We ran hybrid DFT (HSE06) on Rb2CdCl2Br2 (I4/mmm) and found that its electron effective mass is 0.43 m_e.
We ran r2SCAN+rVV10 on magnesium tin zinc oxide (Mg$_{2}$SnZnO$_{4}$) (Pmm2, No. 25) and found that its electron effective mass is 0.37 m_e.
When In$_{2}$SeI$_{4}$ (I4/mmm, No. 139) is calculated with DFT (r2SCAN), the electron effective mass is 0.44 m_e.
We ran MGGAC on ordered In$_{0.25}$Ga$_{0.5}$Al$_{0.25}$Sb (P3m1, No. 156) and found that its electron effective mass is 0.16 m_e.
When ordered AlI$_{0.5}$Br$_{0.5}$ (C2/m, No. 12) is calculated with HSE06+D3(BJ), the electron effective mass is 0.54 m_e.
We ran GLLB-SC on Cd4Mg2Se3STe2 (C2) and found that its electron effective mass is 0.15 m_e.
When CsRbLi4BiSb (Pmm2) is calculated with mBJ, the electron effective mass is 0.27 m_e.
When CdSb$_{2}$PbO$_{6}$ (R3, No. 146) is calculated with r2SCAN+rVV10, the electron effective mass is 1.21 m_e.
We ran r2SCAN-L on MgHgTe2 (I-42d) and found that its electron effective mass is 0.12 m_e.
When cesium magnesium lead chloride (Cs$_{2}$MgPbCl$_{6}$) (Fm$\bar{3}$m, No. 225) is calculated with PBEsol+D3(BJ), the electron effective mass is 0.44 m_e.
When Cs$_{5}$AuO$_{2}$Te (P4/mmm, No. 123) is calculated with DFT (r2SCAN) (remark: doubtful), the electron effective mass is 1.04 m_e.
When tetragonal Cs2K2OIBr (No. 107) is calculated with DFT (r2SCAN), the electron effective mass is 0.39 m_e.
When strontium zirconium fluoride (SrZrF$_{6}$) (Fm$\bar{3}$m, No. 225) is calculated with optB88-vdW (remark: doubtful), the electron effective mass is 3.63 m_e.
When ordered Cd$_{0.8}$Zn$_{0.2}$S$_{0.6}$Te$_{0.4}$ (R3m, No. 160) is calculated with DFT (r2SCAN) (remark: doubtful: the gap is so narrow that the bands may be inverted), the electron effective mass is 0.10 m_e.
When ScInSb$_{2}$Se$_{6}$ (Pm, No. 6) is calculated with HSE06+D3(BJ), the electron effective mass is 0.39 m_e.
When Ca2LaTaSe6 (R-3) is calculated with optB86b-vdW (remark: doubtful), the electron effective mass is 0.44 m_e.
When Po$_{3}$TeSe$_{8}$ (C2, No. 5) is calculated with HSE06+D3(BJ), the electron effective mass is 0.11 m_e.
We ran DFT (r2SCAN) on ordered In$_{0.5}$Ga$_{0.125}$Al$_{0.375}$As (P$\bar{4}$m2, No. 115) and found that its electron effective mass is 0.07 m_e.
We ran rev-vdW-DF2 on AlAsSiSe (P3m1, No. 156) and found that its electron effective mass is 0.46 m_e.
We ran DFT (r2SCAN) on ordered In$_{0.25}$Al$_{0.75}$As$_{0.25}$Sb$_{0.75}$ (R3m, No. 160) and found that its electron effective mass is 0.16 m_e.
We ran DFT-LDA on cesium thallium tantalum oxide (CsTl$_{2}$TaO$_{4}$) (Cm, No. 8) and found that its electron effective mass is 0.91 m_e.
We ran r2SCAN+SOC on ordered NaBa$_{0.75}$Sr$_{0.25}$As (P$\bar{4}$3m, No. 215) and found that its electron effective mass is 0.22 m_e.
We ran TASK on GaAsO4 (Cmmm) and found that its electron effective mass is 0.29 m_e.
We ran optB88-vdW on silver thallium tin fluoride (AgTlSnF$_{6}$) (P312, No. 149) and found that its electron effective mass is 0.72 m_e.
When beryllium magnesium sulfide (BeMg$_{3}$S$_{4}$) (Cm, No. 8) is calculated with DFT (PBEsol) (remark: doubtful), the electron effective mass is 0.49 m_e.
We ran DFT (PBEsol) on InGa3Se4Te2 (Cm) and found that its electron effective mass is 0.10 m_e.
When ordered Cs$_{0.5}$K$_{0.5}$AgTe (P$\bar{3}$m1, No. 164) is calculated with DFT (PBEsol), the electron effective mass is 0.07 m_e.
We ran DFT (PBEsol) on K2MgSiS4 (I-42m) (remark: doubtful) and found that its electron effective mass is 0.30 m_e.
When ordered CsYMg$_{0.5}$Zn$_{0.5}$Se$_{3}$ (Amm2, No. 38) is calculated with DFT (r2SCAN), the electron effective mass is 0.61 m_e.
We ran DFT-LDA on Sr$_{3}$Sc$_{2}$O$_{5}$Se (P4/mmm, No. 123) (remark: doubtful) and found that its electron effective mass is 0.45 m_e.
We ran r2SCAN+rVV10 on strontium manganese iodide (Sr$_{2}$MnI$_{6}$) (P$\bar{3}$1m, No. 162) (remark: doubtful) and found that its electron effective mass is 1.93 m_e.
When Pb$_{3}$Sb$_{2}$S$_{4}$Te$_{2}$ (R$\bar{3}$m, No. 166) is calculated with r2SCAN+rVV10, the electron effective mass is 0.12 m_e.